We ran r2SCAN+rVV10 on the reaction B-C + H2O → B-OH + H-C of one molecule with one B-C bond in amorphous SiBCN (hydrogen content 8 at.%, cell composition Si28B24N54C8H10) (at one 1.6 Å bond picked as typical, with the attacked B bonded to 2 N and 1 C, and the leaving C to 4 B at angles of 108°, 118° and 119° to the bond, in the product) (remark: the glass is a bond-switching model) and found that its distance between the attacked B and the leaving C is 2.56 Å, its B···O separation of the attacked centre and the guest molecule's O is 1.38 Å, its O–H distance (O from the molecule, H the transferred atom) is 1.98 Å and its distance between the leaving C and the transferred H is 1.07 Å.

When Si on Zn's site next to a vacancy of Zn in wurtzite ZnO in P63mc (charge +1, spin 1/2, about C1 symmetry, nucleus: O with 4 Zn at 1.97 to 1.98 Å, 3.01 Å from the atom with the most spin) is calculated with PBEsol on HSE06 geometries, the ¹⁷O isotropic hyperfine coupling constant is -0.72 MHz, the axial component of the ¹⁷O hyperfine tensor, (A∥ − A_iso)/2 is -6.14 MHz, the ¹⁷O quadrupole coupling constant is -0.61 MHz and the net unpaired spin inside the atomic Voronoi polyhedron is 0.036 electrons.

When a F interstitial (F_i) in monoclinic InGaZnO4 in P2/m, #10 (Ga and Zn ordered in rows, charge 0, spin 1/2, about Cs symmetry, nucleus: Ga with 5 O at 1.94 to 2.11 Å and 1 F at 2.03 Å, 4.26 Å from the atom with the most spin) is calculated with HSE06 hybrid DFT (remark: the isotropic part lacks core polarization), the ⁶⁹Ga isotropic hyperfine coupling is -7.77 MHz and the ⁶⁹Ga anisotropic hyperfine parameter b (A∥ = a + 2b) is 0.44 MHz.

When an In atom (bonded to 5 O at 2.07 to 2.16 Å) in a-InGaZnO (In:Ga:Zn = 3:1:1) (no defects, quench #2) is calculated with LAK on r2SCAN geometries (remark: such values missed their lab check, which had only other elements; a learned potential made the glass), the indium-115 quadrupolar coupling C_Q is 298 MHz.

When a pair of neutral Sr and Ru atoms in vacuum (lowest state found, referenced to the free atoms) is calculated with scalar-relativistic Hartree-Fock (remark: not checked against measurements), the potential energy of interaction with the atoms 0.3 Å apart is 10135.6 eV, the potential energy of interaction with the atoms 0.35 Å apart is 6845.4 eV, the potential energy of interaction with the atoms 0.45 Å apart is 3438.0 eV, the potential energy of interaction with the atoms 0.5 Å apart is 2461.8 eV, the potential energy of interaction with the atoms 0.6 Å apart is 1373.6 eV and the potential energy of interaction with the atoms 0.7 Å apart is 828.0 eV.

When the reaction MoCl5 → MoCl4* + Cl* at a full inhibitor layer of 3-hexyne (bound by hexyne + H* → C6H11*; 2.5 per nm²) on amorphous HfO2 with 6.7 OH per 100 Å² of surface (supercell area of 1.19 nm²) is calculated with HSE06-D3(BJ)//r2SCAN+rVV10 (remark: not checked against measurements; an unconfirmed saddle; includes a rearrangement of the surface; one patch of a glass that a learned potential made; the adsorbed precursor is ionized, so this holds only at about one per cell), the barrier height measured from the adsorbed state is 1.05 eV.

We ran HSE06 ΔSCF on a Si atom (bonded to 3 O at 1.61 to 1.63 Å and 1 N at 1.67 Å; 2.2 Å into the amorphous SiO2 from the Si/SiO2 interface at the channel's upper face) in a stack of HfO2 on Si(001) with a nitrided SiO2 interfacial layer (remark: atoms' shifts narrowly missed their lab check; one small model of the interface; the frozen core made Si's shifts 12% too large in test molecules; includes this model's interface dipole) and found that its Si 2p binding energy shift relative to the average inside the Si layer is 2.51 eV.

When polar orthorhombic (Pca21) Hf0.5Zr0.5O2 with Ca on 3.12% of the cation sites and compensating vacancies on 1.56% of the O sites ((111) film at 0% biaxial strain, one quasi-random Zr16Hf15CaO63 cell, uniform polarization reversal with the polar and spacer layers swapping roles) is calculated with r2SCAN+rVV10 (remark: this method missed its lab check; real films switch at far lower fields), the intrinsic coercive field for forward switching, from the steepest slope of the energy path is 10.5 MV/cm and the intrinsic E_c from the steepest slope of the path (backward) is 10.4 MV/cm.

When the reaction OH* + EtOH → OEt* + H2O (EtOH = ethanol) on amorphous Al2O3 with 7.2 OH per 100 Å² of surface (A = 1.11 nm², P = 10 Pa) is calculated with transition-state theory on optB88-vdW//r2SCAN+rVV10 (remark: r2SCAN+rVV10 missed its lab check on sticking probabilities; one patch of a glass that a learned potential made; the slab has a lower form), the E_a(from adsorbed state, 250 °C) in the Arrhenius rate law is 0.81 eV, the base-10 logarithm of the unimolecular rate constant from the adsorbed state in s⁻¹ at 250 °C is 4.9, the log10 of the reverse rate constant in s⁻¹ at 250 °C is 10.3 and the log10 of the reactive sticking probability at 250 °C is -2.2.

We ran r2SCAN meta-GGA on (111) cleavage through a layer of substitutional Nb on Cu sites in cubic Cu in Fm-3m, #225 (Γ_Nb = 4.52 nm⁻² (1 per 4 primitive 2D cells), cell charge q = 0, cleaved between atomic planes spaced by 2.06 Å) and found that its cleavage stress σ at an opening of 0.25 Å (unrelaxed) is 18.1 GPa, its cleavage stress σ at an opening of 0.45 Å (unrelaxed) is 22.0 GPa, its cleavage stress σ at an opening of 0.5 Å (unrelaxed) is 22.0 GPa, its cleavage stress σ at an opening of 0.65 Å (unrelaxed) is 21.2 GPa, its cleavage stress σ at an opening of 0.9 Å (unrelaxed) is 18.0 GPa and its cleavage stress σ at an opening of 1.4 Å (unrelaxed) is 10.6 GPa.

We ran HSE06 on r2SCAN geometries on an O atom (bonded to 2 Ga and 1 Zn; 3.84 Å from the defect) at interstitial H (charge +1; as a hydroxyl; nearest metals Ga at 2.5 Å, Ga at 2.5 Å, Zn at 2.5 Å, Zn at 2.5 Å and Ga at 2.6 Å) in amorphous GaZnO_x (Ga/Zn = 5/1) (remark: such values missed their lab check; a learned potential made the glass; includes a lasting rearrangement of the glass) and found that its ¹⁷O quadrupole coupling constant (C_Q) is 5.03 MHz.

We ran RPBE//rev-vdW-DF2 on the reaction Ni(CH3NC(CH3)NCH2)* → Ni* + CH3NC(CH3)NCH2* on Ni(111) and found that its E_a from the adsorbed reactant is 0.72 eV.

When O* on Al-terminated Al3Ta(110) (least strongly bound atom of the O adlayer (10.0 nm⁻², 7 per cell), lowest-energy site, other adatoms remaining on the surface) is calculated with rev-vdW-DF2 (remark: metastable, as a structure with one of the layer's atoms under the surface lies lower), the height of O relative to the top atomic plane of the clean surface is 0.47 Å, the O–Al nearest-neighbour distance is 1.81 Å, the minimum separation between this O and the remaining O adatoms is 2.50 Å and the Bader net atomic charge Q(O) is -1.68 e.

We ran r2SCAN meta-GGA on an O atom (bonded to 2 In and 2 Zn; 3.37 Å from the defect) at an O vacancy (charge 0; the missing O was bonded to 2 In and 2 Zn; nearest metals In at 1.5 Å, Zn at 1.9 Å, In at 2.6 Å, Zn at 3.0 Å and Zn at 3.0 Å) in amorphous InZnO_x (In/Zn = 1/2) (remark: such values missed their lab check; a learned potential made the glass) and found that its ¹⁷O quadrupole coupling constant (C_Q) is 2.49 MHz and its electric field gradient asymmetry parameter is 0.86.

We ran r2SCAN meta-GGA on an O atom (bonded to 1 Ga and 2 Zn; 2.83 Å from the defect) at an O vacancy holding two H (charge 0; as two H on metals; the missing O was bonded to 1 In and 3 Zn; nearest metals Zn at 1.9 Å, Zn at 2.1 Å, Zn at 2.3 Å, In at 2.6 Å and Zn at 3.1 Å) in a-InGaZnO (In:Ga:Zn = 1:1:4) (remark: not checked against measurements; a learned potential made the glass; with the core hole its sign may differ) and found that its initial-state contribution to the O 1s binding energy shift from the average over O atoms in the defect-free film is 0.49 eV and its initial-state oxygen 1s core-electron binding energy minus that of the same atom without the defect is 0.17 eV.

We ran transition-state theory on optB88-vdW//r2SCAN+rVV10 on the reaction Mo(CO)6 → Mo(CO)5* + CO at a full inhibitor layer of 1,2,4-triazole (bound by triazole + OH* → C2H2N3* + H2O; 3.4 per nm²) on amorphous SiO2 with 4.1 OH per 100 Å² of surface (A = 1.45 nm², P = 10 Pa) (remark: not checked against measurements; one patch of a glass that a learned potential made; the slab has a lower form; with estimated vibrations) and found that its base-10 logarithm of the per-site net rate in s⁻¹ at 150 °C, assuming no competing reactions is -12.7, its base-10 logarithm of the per-site net rate in s⁻¹ at 250 °C, assuming no competing reactions is -10.3 and its base-10 logarithm of the per-site net rate in s⁻¹ at 350 °C, assuming no competing reactions is -8.7.

When CHCHCCHCHC adsorbed on Ru(10-11) is calculated with rev-vdW-DF2, the smallest bond length between C of the adsorbate and Ru of the surface is 2.03 Å and the maximum C-C bond length within the adsorbate is 1.47 Å.

We ran HSE06 hybrid DFT on substitutional Cu on the Ga site (Cu_Ga) in β-Ga2O3 (energetically preferred configuration in each charge state) (remark: the supercell may bias an open shell's anisotropy; not checked against measurements) and found that its lowest eigenvalue of the elastic dipole tensor in charge state +1, with the Fermi level at the VBM (positive for lattice expansion) is -2.9 eV, its middle principal elastic dipole moment at charge +1, Fermi level at VBM (sign convention: positive expands the crystal) is 1.7 eV and its highest elastic dipole principal value for the defect with charge +1, Fermi level at the top of the valence band (expansion positive) is 3.0 eV.

We ran r2SCAN meta-GGA on substitutional Si on the In site (Si_In) in CuAu-I ordered InGaAs2 (ordered alloy, ground-state structure in each charge state) (remark: not checked against measurements) and found that its relaxation volume for q = +1, E_F at the VBM is -13.0 Å3, its relaxation volume ΔV_rel of the +1 charge state, Fermi energy at the conduction band edge is 2.4 Å3, its strain derivative of the defect formation energy, dE_f/dε, for biaxial tension in the (001) plane, q = +1, E_F at the VBM is 2 meV/% and its change in formation energy per unit tensile strain under uniaxial stress along [100] of the tetragonal cell, charge state +1, Fermi level at the valence band maximum is 1 meV/%.

We ran r2SCAN-D4//ωB97X-D3(BJ) on loss of neutral NH3 on electron ionization of gas-phase Mo(NH3) to leave Mo⁺ and 2 free electrons (remark: not checked against measurements; a ground state's spin is unsure) and found that its thermochemical reaction threshold ΔE(0 K) is 7.70 eV.

When the PClBr + Cl⁺ + 2e⁻ channel in the electron ionization of gas-phase PCl2Br is calculated with CCSD(T)//ωB97X-D3(BJ) (remark: not checked against measurements), the thermochemical reaction threshold ΔE(0 K) is 16.09 eV.

We ran RPBE//rev-vdW-DF2 on H2O2 on Rh(111) (remark: the same calculation in rev-vdW-DF2 missed its lab check; some starts fell apart, so it may be short-lived) and found that its ΔE_ads (negative for stable adsorption) is -0.07 eV and its formation energy referenced to gas-phase H2O and H2 is 3.42 eV.

When the gas-phase reaction Sn(SMe)4 → Sn(SMe)3 + SMe is calculated with PBE0-D3(BJ) (remark: not checked against measurements), the BDE_298 is 264.7 kJ/mol and the ΔS_rxn at 298 K and 1 bar is 185 J/(mol K).

We ran r2SCAN+rVV10 on the SiH3(NiPr2)/anatase TiO2(101) adsorption system with a bare substrate (molecularly adsorbed at 0.86 per nm²) and found that its E_def,surf is 0.05 eV, its adsorbate deformation energy is 0.04 eV, its interaction energy of the deformed adsorbate and surface is -0.97 eV and its nonlocal dispersion component of E_ads is -0.45 eV.

When the reaction Zr(hfac)* + F* + Hhfac(g) → Zr(hfac)2* + HF(g) at a top Zr atom (originally bonded to already come out onto the surface, 6.4 Å from its site, and has 6 F) on fluorinated monoclinic ZrO2(-111) surface at a F coverage of 18.0 nm⁻² (on a reconstructed surface, cell area 1.33 nm²) is calculated with HSE06-D3(BJ)//r2SCAN+rVV10 (remark: not checked against measurements; crowded by its periodic images; the surface has many rebuilt forms, and lower ones may exist; the surface is metastable, as it has a lower form), the energy of reaction for ligand uptake is -0.53 eV.

We ran transition-state theory on CCSD(T)//ωB97M-V on the gas-phase reaction GaH2(tBu) → GaH + isobutane (remark: not checked against measurements) and found that its log10 of the HPL rate constant k∞ in s⁻¹ at 200 °C is -11.4, its log10 of the HPL rate constant k∞ in s⁻¹ at 300 °C is -7.2 and its log10 of the HPL rate constant k∞ in s⁻¹ at 400 °C is -4.2.

When Y-doped wurtzite GaN with Y on 33.3% of cation sites ((0001) film, ε_xx = ε_yy = -3%, single SQS cell (Ga32Y16N48)) is calculated with r2SCAN+rVV10 (remark: the same calculation in HSE06 missed its lab check), the calculated band-gap energy (counting any defect levels) is 2.29 eV.

We ran PBEsol on r2SCAN geometries on W on Os's site at the I2 stacking fault on (0001) in Os in P63/mmc (remark: not checked against measurements; the reference site may not be converged) and found that its E_seg at the site nearest the fault plane, negative for binding is -0.057 eV.

We ran LAK on r2SCAN geometries on an O atom (bonded to 3 In; 3.16 Å from the defect) at an O vacancy holding two H (charge +2; as one H on metal and a hydroxyl; the missing O was bonded to 4 In; nearest metals In at 2.0 Å, In at 2.1 Å, In at 2.7 Å, In at 2.8 Å and In at 3.8 Å) in a-In2O3 (remark: such values missed their lab check; a learned potential made the glass) and found that its ¹⁷O quadrupole coupling constant (C_Q) is 5.42 MHz.

When Mg in place of one Si atom 0.4 Å below the Si-terminated NbSi2(10-12) surface is calculated with rev-vdW-DF2, the height of Mg relative to the top atomic plane of the clean surface is 0.16 Å, the off-center displacement of Mg is 0.56 Å, the Mg–Si nearest-neighbour distance is 2.85 Å, the Mg–Nb nearest-neighbour distance is 3.00 Å, the Bader net atomic charge Q(Mg) is 1.09 e and the maximum host-atom displacement is 0.13 Å.

We ran rev-vdW-DF2 on the reaction cyclo[CH2CH2CH2CH2CHCH]* → cyclo[CH2CH2CH2CHCHCH]* + H* on N/Ti-terminated TiN(100) (remark: this method missed its lab check) and found that its E_a from the adsorbed reactant is 1.23 eV and its energy of the activated complex relative to the reactant in the gas phase is 0.56 eV.

When Cu interstitial in a-MgAl2O4 (total charge +2, E_F halfway between the band edges, sample mean over cells with the metal at each cell's lowest-energy site) is calculated with r2SCAN meta-GGA (remark: not checked against measurements; a learned potential made the glass), the solution energy relative to bulk Cu is 2.77 eV and the solution energy relative to a free copper atom is -1.13 eV.